Calculated properties

r2SCAN+rVV10 run on a-Sb₂₂S₇₈ (remark: a learned potential made the glass; its conductivities tend to be high) finished: Cahill-Pohl minimum thermal conductivity at 300 K = 0.31 W/(m K), Cahill-Pohl minimum thermal conductivity at high temperature = 0.32 W/(m K), longitudinal speed of sound = 2.50 km/s, transverse speed of sound = 1.33 km/s
r2SCAN run on amorphous Fe71Zr14Co9Si6 (remark: a learned potential made the glass; some cells are partly ordered) finished: harmonic heat capacity (100 K) = 0.234 J/(g K), harmonic heat capacity (150 K) = 0.312 J/(g K), harmonic heat capacity (200 K) = 0.352 J/(g K), harmonic heat capacity (250 K) = 0.374 J/(g K), harmonic heat capacity (300 K) = 0.387 J/(g K), harmonic heat capacity (400 K) = 0.400 J/(g K)